Simulation summary

At the r²SCAN level, CuAgGeS₂Te in #8 (+3% biaxial strain in the (010) plane) shows an energy relative to the unstrained cell of 13.90 meV/atom and a mean in-plane stress, positive in tension of 3.142 GPa.
According to BEEF-vdW, CdMoF₆ in #148 has a volume of 16 Å³/atom.
At the PET-MAD-S 1.6 (machine-learned potential) level, VNbCSn in #164 shows a bulk modulus of 149 GPa.
At the MACE-MPA-0 (machine-learned potential) level, LuAgO in #129 shows a highest zone-centre vibration of the computed cell of 560.9 cm⁻¹.
At the PET-OMAD-S (machine-learned potential) level, Ba₂ZnSi in #160 shows a lowest optical phonon at the zone centre (negative if imaginary) of 57.59 cm⁻¹.
At the WC level, silver aluminum selenide (AgAlSe₂) in #84 shows a calculated smallest direct gap of 2.675 eV. Measurements on AgAlSe2 (chalcopyrite, I-42d) find a band gap of 2.55 eV.
According to r²SCAN+D3(BJ)-ATM, Au₈SeF₆ in #148 has a density of states within about 0.4 eV of the Fermi level of 0.287 states/eV per atom.
According to GGA-PBEsol, In₅GaP₄Sb₂ in #21 has a volume of 27 Å³/atom.